We ran DFT-PBEsol on trigonal Ta2NbC3 in P-3m1 and found that its volume per atom is 11 A^3/atom.
When a P-on-C substitution (site 4 of 4) in trigonal TiSi3C4 in P3m1 (on 1 of 16 sublattice sites) is calculated with HSE03, the calculated widest band gap in the vicinity of the Fermi level is 1.435 eV and the calculated energy gap between occupied and unoccupied states is 0.000 eV.
When monoclinic PtIrPd2Ge2Si2 in Pm is calculated with WC (remark: doubtful: it includes the strain energy of another functional's geometry), the energy of mixing ΔE_mix (reference states: PtPd3Ge2Si2 and PtIr3Ge2Si2, both in space group Pm) is -10.96 meV/atom.
We ran DFT (LDA) on a sheet of TlGaTeS in R3m (4 layers) and found that its calculated VBM–CBM gap is 0.0 eV.
When orthorhombic In2Ga2As3Sb in Amm2 is calculated with PET-OMAD-S (machine-learned potential), the polycrystalline shear modulus in the Voigt-Reuss-Hill approximation is 26.97 GPa, the Hill Young's modulus E_H is 69.21 GPa, the VRH Poisson's ratio is 0.283 and the Vickers hardness predicted by an empirical model is 4.073 GPa.
When orthorhombic CaZrO3 is calculated with DFT-PBE, the formation energy from the elements is -3.3 eV/atom. When it is measured, the formation enthalpy is -1766.9 kJ/mol (298 K).
We ran revPBE+D3(BJ) on a Hg-on-In substitution in rhombohedral InBP2 in R3m (on 1 of 7 sublattice sites) and found that its average DOS within approximately ±0.4 eV of the Fermi level is 0.150 states/eV per atom.
When the (11-20) face of trigonal TiNbN2 in P3m1 (9.6 Å thick film) is calculated with SevenNet-l3i5 (machine-learned potential), the specific surface energy is 1.2 J/m^2.
We ran PET-MAD-S 1.6 (machine-learned potential) on monoclinic In3Ga3B2N8 in Cm and found that its polycrystalline shear modulus in the Voigt-Reuss-Hill approximation is 69.42 GPa, its Hill Young's modulus E_H is 184.3 GPa and its Γ-point frequency of the computational cell's topmost phonon branch is 1196 1/cm.
We ran r2SCAN+D3(BJ)-ATM on the (010) surface of NaLiGa8 in C2/m (4.2 Å film) and found that its calculated VBM–CBM gap is 0.0 eV.
When a free-standing 2D crystal of hexagonal BP in P63/mmc (thickness of 5 layers) is calculated with DFT (LDA), the electron work function is 5.5 eV.
We ran DFT-PBEsol on a neutral vacancy on the Ru sublattice in tetragonal RuNiAl3 in I4mm (supercell of 25 atoms) and found that its average outward breathing displacement of the defect's nearest neighbours is -0.034 Å and its maximum change in position of a host atom is 0.174 Å.
When rhombohedral Al6VGaO12 in R3 is calculated with DFT-PBEsol, the mass density is 4.426 g/cc, the average nearest-neighbor distance ⟨d_NN⟩ is 1.871 Å, the lattice constant a is 4.833 Å, the c is 26.40 Å, the mean bond length at the Ga site for 6-fold coordination is 2.002 Å and the mean bond length at the V site for 6-fold coordination is 2.001 Å.
When Zr2CS MAX phase in P63/mmc is calculated with r2SCAN+rVV10, the average DOS within approximately ±0.4 eV of the Fermi level is 0.211 states/eV per atom.
When the (10-10) face of hexagonal MgZnSe2 in P63mc (7.1 Å thick film) is calculated with hybrid DFT (HSE06), the valence band maximum below the vacuum level is 6.5 eV.
When the (001) face of orthorhombic KNaTe in Pnma (13.9 Å thick film) is calculated with DFT (r2SCAN), the specific surface energy is 0.3 J/m^2.
We ran DFT-PBEsol on the (100) face of monoclinic GaNbO4 in C2/m (11.9 Å thick film) and found that its average nearest-neighbor distance ⟨d_NN⟩ is 1.890 Å, its slab thickness between the outermost nuclei is 10.47 Å and its minimum distance between any two atoms is 1.782 Å.
We ran RPBE on the (110) face of cubic CoTi in Pm-3m (8.3 Å thick film) (remark: doubtful: it includes the strain energy of another functional's geometry) and found that its specific surface energy is 1.7 J/m^2.
We ran DFT-PBE on chalcopyrite MgSiN2 and found that its lattice constant a is 4.623 Å, its c is 8.078 Å, its mass density is 3.093 g/cc, its average nearest-neighbor distance ⟨d_NN⟩ is 1.849 Å and its mean bond length at the Mg site for 4-fold coordination is 2.108 Å. Experimentally, MgSiN2 (Pna21) has a density of 3.12 g/cm³ (X-ray density, X-ray powder diffraction).
We ran RPBE on orthorhombic Hf2Ta2WC5 in Imm2 (remark: doubtful: it includes the strain energy of another functional's geometry) and found that its energy of mixing ΔE_mix (reference states: Ta4WC5 and Hf4WC5, both in space group Immm) is -14.99 meV/atom.
We ran DFT (r2SCAN) on an Al-on-Si substitution in orthorhombic ScNbSi in Fmmm (x_Al = 8.33%) and found that its lattice constant a is 5.173 Å, its cell parameter along the b axis is 8.839 Å, its c is 9.320 Å, its avg. dopant–NN distance (10 neighbors) is 2.741 Å and its relative change in volume per atom is 0.688 %.
When a (010) film of Si2N2O (about 8 Å thick, with P for the outermost N) is calculated with PBE+D3, the conduction band minimum below the vacuum level is 4.1 eV.
We ran optB88-vdW on monoclinic Ge2SnN4 in Pm (remark: doubtful) and found that its directional harmonic mean hole mass ⟨1/m_h*⟩⁻¹ is 3.027 m_0.
When rhombohedral InGaSeTe in R3m is calculated with PET-MAD-S 1.6+D3(BJ) (machine-learned potential), the volume per atom is 30 A^3/atom.
We ran DFT-PBEsol on Mg7La in P4/mmm (under +2% of biaxial strain in the (001) plane) and found that its average DOS within approximately ±0.4 eV of the Fermi level is 0.536 states/eV per atom.
We ran DFT-PBEsol on Mg2Cd6Se4TeS3 in Cm and found that its mean bond length at the Te site for 4-fold coordination is 2.746 Å and its mean bond length at the S site for 4-fold coordination is 2.522 Å.
When a neutral vacancy on the Ga sublattice in trigonal GaAlP2 in P3m1 (supercell size: 36 atoms, reference: pure elements) is calculated with PBE+D3 (remark: doubtful: it includes the strain energy of another functional's geometry), the defect formation enthalpy ΔH_f is 4.5 eV.
We ran rSCAN on the (11-20) surface of CuGaTe2 in R-3m (4.0 Å film) (remark: doubtful: it includes the strain energy of another functional's geometry) and found that its specific surface energy is 0.1 J/m^2.
When the (11-20) face of rhombohedral Tl2ClBr in R-3m (9.1 Å thick film) is calculated with DFT-PBE (remark: doubtful: it includes the strain energy of another functional's geometry), the specific surface energy is 0.1 J/m^2.
We ran SCAN on a (110)-oriented film of InSb (roughly 9 Å in thickness, outermost Sb sites occupied by As) and found that its conduction band minimum below the vacuum level is 4.2 eV.
We ran PBEsol+D3(BJ) on the (101) face of tetragonal NaInTe2 in I4/mcm (8.1 Å thick film) and found that its conduction band minimum below the vacuum level is 3.7 eV.
We ran DFT (r2SCAN) on cubic LiPdGa2 in Fm-3m and found that its average DOS within approximately ±0.4 eV of the Fermi level is 0.215 states/eV per atom.